Co4Ni6CuRu (I4/mmm) by LDA (remark: doubtful: it includes the strain energy of another functional's geometry) → ΔE_mix vs. P4/mmm Co2Ni3Cu and P4/mmm Co2Ni3Ru 40.64 meV/atom